Simulation summary

## AlZr (P-3m1, No. 164)
LAK results
density of states within about 0.2 eV of the Fermi level: 0.545 states/eV per atom
mean Fermi velocity: 5.499 10⁵ m/s

## AuInSn<sub>2</sub> (P4/mmm, No. 123)
rSCAN results
remark: doubtful
density of states within about 0.2 eV of the Fermi level: 0.428 states/eV per atom
mean Fermi velocity: 8.472 10⁵ m/s

## Ni<sub>5</sub>SiAs (P4/mmm, No. 123)
DFT (LDA) results
density of states within about 0.2 eV of the Fermi level: 0.526 states/eV per atom

## Pt<sub>3</sub>Au<sub>2</sub>Cu (P-3m1, No. 164), -1.5% [1-100] uniaxial strain, lateral dimensions fixed
DFT (LDA) results
density of states within about 0.2 eV of the Fermi level: 0.538 states/eV per atom

## Y<sub>3</sub>LuCo<sub>4</sub> (Cm, No. 8)
optB88-vdW results
density of states within about 0.2 eV of the Fermi level: 1.043 states/eV per atom

## Sc<sub>2</sub>Ni<sub>2</sub>Ge (Immm, No. 71), under biaxial strain of +3% in the (010) plane, other dimensions fixed
MS1 results
density of states within about 0.2 eV of the Fermi level: 0.676 states/eV per atom

## ordered ScTe<sub>0.5</sub>Se<sub>0.5</sub> (P-6m2, No. 187), +4.5% [0001] uniaxial strain, lateral dimensions fixed
DFT-HSE06 results
density of states within about 0.2 eV of the Fermi level: 0.574 states/eV per atom
mean Fermi velocity: 3.363 10⁵ m/s

## HfMoS<sub>3</sub>Te (P3m1, No. 156)
r2SCAN+D3(BJ) results
remark: doubtful: two programs disagree under rVV10
density of states within about 0.2 eV of the Fermi level: 0.510 states/eV per atom